crystal	case	method	remark	quadrupole coupling eQVzz/h of ⁹¹Zr [MHz]	field-gradient asymmetry η
monoclinic ZrO2	Ti at the Zr position (TiZr), charge +2, spin 1, about C1 symmetry, nucleus: Zr with 7 O at 2.02 to 2.33 Å, 2.33 Å from the atom with the most spin	HSE06	not checked against measurements; a lower, rearranged state exists	30.4	0.21